DFT results

compound	symmetry	functional	ε_∞ (r2SCAN)
YSeCl	Pmmn	r2SCAN	4.48
Ba2B3S6Br	P-1	r2SCAN	3.84
antiperovskite Ca3SbN	-	r2SCAN	8.63
TlBa2VO6	Fm-3m	r2SCAN	6.35
TlH2SCl	Pmma	r2SCAN	3.50
Ba2ZnTeO6	Fm-3m	r2SCAN	4.28
Pb3Te2I2	R-3m	r2SCAN	11.15
Zn2P3Cl	C2/c	r2SCAN	7.73